DFT-PBE gives rock-salt VO (space group Fm-3m) (on the lattice of VN) a density of states at the Fermi level of 1.044 states/eV per atom, a mean Fermi velocity of 4.849 10⁵ m/s and a largest spin moment on one atom of 0.000 μB. DFT-PBE gives rock-salt TiC (space group Fm-3m) (at 9 GPa) a density of states within about 0.2 eV of the Fermi level of 0.146 states/eV per atom. DFT-r2SCAN gives C15 MgZn2 (space group Fd-3m) (started as Fd-3m) (remark: doubtful) an energy relative to the P63/mmc structure of 0.46 meV/atom. DFT-r2SCAN gives TiCoSi (space group P-62m) (+0.5% biaxial strain parallel to (0001)) a density of states within about 0.2 eV of the Fermi level of 0.672 states/eV per atom, an energy relative to the unstrained cell of 0.685 meV/atom and a mean in-plane stress, positive in tension of 1.641 GPa. DFT-r2SCAN gives ZrWMo4N6 (space group P3m1) (-1.5% uniaxial strain along [1-100]) a lattice constant a of 2.856 Å, a lattice constant c of 17.31 Å, a density of 9.996 g/cm³, a mean distance to the nearest neighbour of 2.169 Å, a shortest distance from N to its first shell of neighbours of 2.145 Å and a longest distance from N to its first shell of neighbours of 2.298 Å. PW91 gives ordered W0.375Mo0.625N (space group C2/m) a computed band gap of 0.0 eV. DFT-PBEsol predicts that GaAl3P2As2 (space group P3m1) has a static permittivity of 12. DFT-PBE predicts that C15 NbCo2 (-0.75% biaxial strain parallel to (110)) has a density of states within about 0.2 eV of the Fermi level of 1.616 states/eV per atom, an energy relative to the unstrained cell of 2.113 meV/atom and a mean in-plane stress, positive in tension of -3.378 GPa.